Crystal & Symmetry & Case & Method & Remark & Result \\
\hline
YInSe$_2$ & No. 166 & conduction electrons & HSE06+SOC & - & thermoelectric power (TEP) at 600 K with doping of 1e+18 per cubic centimetre -731 μV/K; thermoelectric power (TEP) at 600 K with doping of 1e+19 per cubic centimetre -533 μV/K; thermoelectric power (TEP) at 600 K with doping of 1e+20 per cubic centimetre -337 μV/K; thermoelectric power (TEP) at 600 K with doping of 1e+21 per cubic centimetre -154 μV/K \\
ordered In$_{0.5}$Ga$_{0.5}$F$_3$ & No. 148 & mobile holes (h⁺) & HSE06+SOC & The holes are so heavy that they may hop rather than move in bands, which the calculation assumes & thermoelectric power (TEP) at 600 K with doping of 1e+18 per cubic centimetre 872 μV/K; thermoelectric power (TEP) at 600 K with doping of 1e+19 per cubic centimetre 674 μV/K; thermoelectric power (TEP) at 600 K with doping of 1e+20 per cubic centimetre 476 μV/K; thermoelectric power (TEP) at 600 K with doping of 1e+21 per cubic centimetre 279 μV/K \\
Ba$_3$Sr$_3$Sb$_2$N$_2$ & No. 194 & mobile holes (h⁺) & HSE06+SOC & - & thermoelectric power (TEP) at 600 K with doping of 1e+21 per cubic centimetre 54 μV/K \\
ordered Cd$_{0.2}$Zn$_{0.8}$S & No. 156 & mobile holes (h⁺) & r2SCAN+SOC & - & thermoelectric power (TEP) at 600 K with doping of 1e+18 per cubic centimetre 589 μV/K; thermoelectric power (TEP) at 600 K with doping of 1e+19 per cubic centimetre 391 μV/K; thermoelectric power (TEP) at 600 K with doping of 1e+20 per cubic centimetre 196 μV/K; thermoelectric power (TEP) at 600 K with doping of 1e+21 per cubic centimetre 69 μV/K \\
Ba$_5$Nb$_2$O$_{10}$ & No. 36 & mobile holes (h⁺) & HSE06+SOC & The holes are so heavy that they may hop rather than move in bands, which the calculation assumes & thermoelectric power (TEP) at 600 K with doping of 1e+18 per cubic centimetre 849 μV/K; thermoelectric power (TEP) at 600 K with doping of 1e+19 per cubic centimetre 650 μV/K; thermoelectric power (TEP) at 600 K with doping of 1e+20 per cubic centimetre 452 μV/K; thermoelectric power (TEP) at 600 K with doping of 1e+21 per cubic centimetre 256 μV/K \\
Hf$_3$Ir$_5$B$_2$ & No. 127 & mobile holes (h⁺) & HSE06+SOC & - & thermoelectric power (TEP) at 600 K with doping of 1e+18 per cubic centimetre -1 μV/K; thermoelectric power (TEP) at 600 K with doping of 1e+19 per cubic centimetre -1 μV/K; thermoelectric power (TEP) at 600 K with doping of 1e+21 per cubic centimetre -3 μV/K \\
Li3BO3 & P21/c & electrons & HSE06+SOC & - & thermoelectric power (TEP) at 600 K with doping of 1e+21 per cubic centimetre -46 μV/K \\
BiSb$_3$Te$_6$ & No. 8 & mobile holes (h⁺) & r2SCAN+SOC & The undoped crystal's own electrons and holes change the coefficient by 10 μV/K or more up to 10¹⁸ per cm³ at 300 K, up to 10¹⁹ at 600 K and up to 10²⁰ at 900 K, and the second set's often at heavier doping and lower temperature too. Those values hang on the gap, and on giving electrons and holes the same relaxation time. r2SCAN usually makes a gap too narrow. HSE06 gives these bands a gap of 0.12 eV & thermoelectric power (TEP) at 600 K with doping of 1e+21 per cubic centimetre 56 μV/K \\
Nb4AlC3 & P63/mmc & holes & HSE06+SOC & - & thermoelectric power (TEP) at 600 K with doping of 1e+18 per cubic centimetre -27 μV/K; thermoelectric power (TEP) at 600 K with doping of 1e+19 per cubic centimetre -27 μV/K; thermoelectric power (TEP) at 600 K with doping of 1e+20 per cubic centimetre -27 μV/K; thermoelectric power (TEP) at 600 K with doping of 1e+21 per cubic centimetre -25 μV/K \\
LaAuGe & No. 186 & conduction electrons & r2SCAN+SOC & The undoped crystal's own electrons and holes change the coefficient by 10 μV/K or more up to 10²¹ per cm³ at 300 K, up to 10²¹ at 600 K and up to 10²¹ at 900 K, and the second set's often at heavier doping and lower temperature too. Those values hang on the overlap, and on giving electrons and holes the same relaxation time. r2SCAN can close a real gap & thermoelectric power (TEP) at 600 K with doping of 1e+18 per cubic centimetre -8 μV/K \\
beta-K2Te2 & P63/mmc & holes & r2SCAN+SOC & The undoped crystal's own electrons and holes change the coefficient by 10 μV/K or more up to 10¹⁹ per cm³ at 900 K, and the second set's often at heavier doping and lower temperature too. Those values hang on the gap, and on giving electrons and holes the same relaxation time. r2SCAN usually makes a gap too narrow. HSE06 gives these bands a gap of 1.19 eV & thermoelectric power (TEP) at 600 K with doping of 1e+21 per cubic centimetre 67 μV/K \\
ordered Mg$_{0.2}$Zn$_{0.8}$S & No. 156 & mobile holes (h⁺) & HSE06+SOC & - & thermoelectric power (TEP) at 600 K with doping of 1e+18 per cubic centimetre 628 μV/K; thermoelectric power (TEP) at 600 K with doping of 1e+19 per cubic centimetre 431 μV/K; thermoelectric power (TEP) at 600 K with doping of 1e+20 per cubic centimetre 244 μV/K; thermoelectric power (TEP) at 600 K with doping of 1e+21 per cubic centimetre 102 μV/K \\
Bi$_3$InSn$_2$Se$_8$ & No. 12 & mobile holes (h⁺) & HSE06+SOC & - & thermoelectric power (TEP) at 600 K with doping of 1e+19 per cubic centimetre -48 μV/K \\
zinc monoxide & No. 186 & mobile holes (h⁺) & HSE06+SOC & - & thermoelectric power (TEP) at 600 K with doping of 1e+18 per cubic centimetre 742 μV/K; thermoelectric power (TEP) at 600 K with doping of 1e+19 per cubic centimetre 543 μV/K; thermoelectric power (TEP) at 600 K with doping of 1e+20 per cubic centimetre 347 μV/K; thermoelectric power (TEP) at 600 K with doping of 1e+21 per cubic centimetre 165 μV/K \\
BaNb2O3(PO4)2 & R-3c & electrons & HSE06+SOC & - & thermoelectric power (TEP) at 600 K with doping of 1e+18 per cubic centimetre -807 μV/K; thermoelectric power (TEP) at 600 K with doping of 1e+19 per cubic centimetre -609 μV/K; thermoelectric power (TEP) at 600 K with doping of 1e+20 per cubic centimetre -410 μV/K; thermoelectric power (TEP) at 600 K with doping of 1e+21 per cubic centimetre -212 μV/K \\
57R-carborundum & - & conduction electrons & HSE06+SOC & - & thermoelectric power (TEP) at 600 K with doping of 1e+18 per cubic centimetre -531 μV/K; thermoelectric power (TEP) at 600 K with doping of 1e+19 per cubic centimetre -334 μV/K; thermoelectric power (TEP) at 600 K with doping of 1e+20 per cubic centimetre -160 μV/K; thermoelectric power (TEP) at 600 K with doping of 1e+21 per cubic centimetre -73 μV/K \\